Simulation summary

With BLYP, we obtain for Pt substituting for Ni in 1T-NiTe2 in P-3m1 (1 in 9) (remark: doubtful: it includes the strain energy of another functional's geometry) an energy of substitution of -0.4 eV. With PET-OMat-S (machine-learned potential), we obtain for the Au$_{Pd}$ defect in orthorhombic Zn$_{2}$NiPd in Pmmm, no. 47 (1/8 substitution) an energy of substitution of 0.7 eV. Calculations on the Ba$_{Ce}$ defect in cubic Ru$_{4}$LaCe in F$\bar{4}$3m, no. 216 (1/4 substitution) with PET-OMat-S (machine-learned potential) yield an energy of substitution of 2.6 eV. Calculations on Ti substituting for Sc in Na3ScCl6 in P21/c (1 in 4) with GGA-PBE yield an energy of substitution of 2.3 eV.